First-principles data

La2Zn3Ga4Sn (C222, orthorhombic)
functional: r2SCAN+SOC
near-Fermi-level density of states (DOS, window half-width ≈ 0.4 eV): 0.272 states/eV per atom

Ag3Al (C2/c, monoclinic), neutral aluminum-on-silver antisite (next to 9 Ag and 3 Al), 32-atom cell
functional: DFT (r2SCAN)
near-Fermi-level density of states (DOS, window half-width ≈ 0.4 eV): 0.257 states/eV per atom

Ti4TaV3Si8 (Pmm2)
functional: DFT (PBEsol)
near-Fermi-level density of states (DOS, window half-width ≈ 0.4 eV): 0.625 states/eV per atom

Mg6YAg4 (P-6m2), Li substituting for Mg (13-fold site), 1 in 18
functional: DFT-LDA
near-Fermi-level density of states (DOS, window half-width ≈ 0.4 eV): 0.431 states/eV per atom